DFT results

| formula | space group | case | method | remark | result |
|---|---|---|---|---|---|
| HfO₂ | Pbca | (001)-oriented surface, film thickness 15.2 Å | optB88-vdW | - | ionization potential 7.59 eV |
| Bi₃SbTe₆ | Pm | - | PBE+D3(BJ) | - | a-axis length 7.535 Å; b-axis lattice constant 4.344 Å; unit-cell edge length c 10.46 Å; theoretical density 7.554 g/cm^3; average nearest-neighbour interatomic distance 3.057 Å; interaxial angle β in the conventional cell 103.5 degrees |
| Ge₇C | P4̄3m | - | PET-OMat-S (machine-learned potential) | - | E_form 0.29 eV atom⁻¹ |
| Sc₂GaN₃ | Immm | - | DFT (PBEsol) | - | V/N 10.6 Å³/atom |
| TiZrCN | P4/mmm | - | DFT (PBEsol) | - | bulk elastic modulus 257 GPa |
| Ti₂Pt₂AlAs | Pmn2₁ | (100)-oriented surface, film thickness 7.7 Å | DFT (PBEsol) | - | E_surf 1.98 J/m^2 |
| ordered Sn₀.₅Ge₀.₅STe₀.₅Se₀.₅ | - | 2D sheet | DFT (PBEsol) | - | density of states within about 0.4 eV of the Fermi energy 0.302 states/eV per atom |
| BaPtAs | P213 | (001) surface, 13.6 Å film | DFT (PBE) | - | average nearest-neighbour interatomic distance 2.725 Å; film thickness (nucleus to nucleus) 12.73 Å; minimum atomic pair distance r_min 2.411 Å |
| Zr2TiPtSi4 | Pm | - | PET-OMat-S (machine-learned potential) | - | bulk elastic modulus 112 GPa |
| cubic PdSe₂ | - | gold substituting for palladium, 1-in-8 replacement | DFT (PBE) | - | substitution energy 0.94 eV |
| Si₂CGe | Pmn2₁ | (110)-oriented surface, film thickness 9.2 Å | revPBE | doubtful: it includes the strain energy of another functional's geometry | E_surf 1.23 J/m^2 |
| Sr₅Si₃ | Fmmm | neutral silicon vacancy (8-fold site), simulation box of 32 atoms | DFT (PBE) | - | mean outward displacement of first-shell atoms from the defect site 0.107 Å; largest displacement magnitude among host-lattice atoms 0.156 Å |